Simulation summary

DFT-r2SCAN gives Ta5Sr2O9 (space group P4/mmm) a colour CIELAB (L*) of 60, a colour CIELAB (a*) of 6, a colour CIELAB (b*) of -3 and a colour CIELAB (C*) of 7. r²SCAN+rVV10 gives Y2ThUAs4 (space group P2/m) a states at Fermi level with spin-orbit coupling of 0.31 per eV per atom. DFT-r2SCAN gives RuCaO4 (space group I4_1/amd) a mean electron mass of 9.10 m_e. DFT-r2SCAN predicts that AuSb (space group Cm) has a nearest neighbours (Au–Sb) of 2.73 Å. DFT-r2SCAN gives ReCa2NaN4 (space group Pmn2_1) a mean Bader charge (Na) of 0.85 e, a mean Bader charge (Ca) of 1.51 e, a mean Bader charge (Re) of 2.27 e and a mean Bader charge (N) of -1.54 e. DFT-HSE06 gives C24H20AlCl4P (space group I-4) a calculated least direct gap of 4.99 eV and a calculated band gap with spin-orbit coupling of 4.89 eV. DFT-r2SCAN predicts that V2SiC (space group P6_3/mmc) (remark: metallic, and in good metals electrons carry most of the heat) has an electronic thermal conductivity by Wiedemann Franz at 300 K of 33 W/(m K), a bulk over shear modulus of 1.67, a longitudinal sound speed of 8.67 km/s, a transverse sound speed of 5.01 km/s, a mean sound speed of 5.56 km/s, a Debye temperature of 740 K and a minimum lattice thermal conductivity of 2.1 W/(m K). DFT-r2SCAN predicts that AgPd14Zr (space group P4/mmm) has a width of hyperbolic range of 0.00 eV and a mean interband ε2 from 800 to 2500 nm of 53. DFT-r2SCAN gives Sr3Ga2Al (space group P21/c) an energy of formation of -0.36 eV/atom. DFT-r2SCAN gives Au2PtSc3 (space group P4/mmm) an interband ε2 (0.5 eV) of 61, an interband ε2 (0.75 eV) of 23, an interband ε2 (1 eV) of 12, an interband ε2 (1.25 eV) of 6.9, an interband ε2 (1.5 eV) of 5.8 and an interband ε2 (2 eV) of 4.6. r²SCAN+U predicts that MoVSr4O8 (space group C2/m) has an elastic constant (C44) of 69.9 GPa, an elastic constant (C55) of 102 GPa, an elastic constant (C66) of 69.4 GPa, an elastic constant (C15) of 1.0 GPa, an elastic constant (C25) of -1.7 GPa and an elastic constant (C35) of 1.4 GPa. r²SCAN+rVV10 gives BeGdRbTe3 (space group Cmcm) a mean electron mass of 0.74 m_e.